DFT results

Within r²SCAN+rVV10, Y6Bi2TeSe3 in C2/m is found to have a plasma energy of 3.19 eV, a root mean square (RMS) electron velocity on the Fermi surface of 5.29 ×10⁵ m/s, a resistivity–mean free path product (ρλ) of 26.9 ×10⁻¹⁶ Ω m², a minimum plasma frequency of 2.73 eV, a Drude plasma energy (maximum over directions) of 3.50 eV and a resistivity–mean free path product along the best axis of 22.8 ×10⁻¹⁶ Ω m².